DFT results

Q: What does r2SCAN+D3(BJ) give for a freestanding sheet of Ta₂Mo₃S₁₀ in Cm (2 layers)?
A: The density of states within about 0.2 eV of the Fermi energy is 0.308 states/eV per atom.

Q: What does HSE06 give for a (1 1 0)-oriented Ru₂CoCuAl₄ surface in P4mm (10.5 Å film)?
A: The density of states within about 0.2 eV of the Fermi energy is 0.298 states/eV per atom, the spin polarisation near the Fermi level is 19.44 % and the maximum local spin moment is 1.621 μ_B.